Computed values

* AgCd₂GaS₂Se₂ [Pm], germanium-on-gallium substitution, 1 of 4 replaced: r²SCAN computed maximum bandgap in the neighbourhood of the Fermi energy 0.993 eV, computed gap between the highest occupied and lowest unoccupied levels 0.000 eV
* Ge₅Se₂Sn₂Te₅ [Cm]: TASK computed maximum bandgap in the neighbourhood of the Fermi energy 0.774 eV, computed gap between the highest occupied and lowest unoccupied levels 0.774 eV
* Ca₂LaNbO₆ (calcium lanthanum niobium oxide) [R3], tantalum-on-niobium substitution, 1 of 4 replaced: r²SCAN computed maximum bandgap in the neighbourhood of the Fermi energy 4.256 eV, computed gap between the highest occupied and lowest unoccupied levels 4.256 eV
* BiS₃Sb₃Te₃, two-dimensional crystal: r²SCAN (remark: doubtful: this method may have relaxed the cell to another structure than the given one) computed maximum bandgap in the neighbourhood of the Fermi energy 1.168 eV, computed gap between the highest occupied and lowest unoccupied levels 1.168 eV
* Sc2Ga2GeO8 [C2/m]: M08-HX computed maximum bandgap in the neighbourhood of the Fermi energy 8.486 eV, computed gap between the highest occupied and lowest unoccupied levels 8.486 eV
* scheelite O₄SrW, tellurium-on-tungsten substitution, 1 of 10 replaced: optB86b-vdW computed maximum bandgap in the neighbourhood of the Fermi energy 3.544 eV, computed gap between the highest occupied and lowest unoccupied levels 3.544 eV
* CaAsSe3 [P1]: mBJ computed maximum bandgap in the neighbourhood of the Fermi energy 1.643 eV, computed gap between the highest occupied and lowest unoccupied levels 1.643 eV
* Al₇As₅Sb₂ [I-4m2], neutral vacant antimony site, 28-atom host supercell: HSE computed maximum bandgap in the neighbourhood of the Fermi energy 0.617 eV, computed gap between the highest occupied and lowest unoccupied levels 0.000 eV
* Pb₇S₃Se₄ [C2/m]: r²SCAN computed maximum bandgap in the neighbourhood of the Fermi energy 0.660 eV, computed gap between the highest occupied and lowest unoccupied levels 0.660 eV
* Cs₂RbInI₄ (cesium rubidium indium iodide) [P2/m], mercury-on-indium substitution, 1 of 4 replaced: HISS computed maximum bandgap in the neighbourhood of the Fermi energy 2.186 eV, computed gap between the highest occupied and lowest unoccupied levels 1.068 eV, total spin magnetic moment of the cell 1 Bohr magnetons, highest spin magnetic moment among all atomic sites 0.513 Bohr magnetons
* Sc2GaAl3N6 [P4mm], Co substituting for Al (site 3 of 3), 1 in 12: r²SCAN computed maximum bandgap in the neighbourhood of the Fermi energy 1.143 eV, computed gap between the highest occupied and lowest unoccupied levels 1.143 eV
* Pb₃Zr₂TiO₉ (lead zirconium titanium oxide) [Cm], silver-on-lead substitution (7-fold site), 1 of 9 replaced: RS-DDH computed maximum bandgap in the neighbourhood of the Fermi energy 2.887 eV, computed gap between the highest occupied and lowest unoccupied levels 1.475 eV, total spin magnetic moment of the cell 1 Bohr magnetons, highest spin magnetic moment among all atomic sites 0.313 Bohr magnetons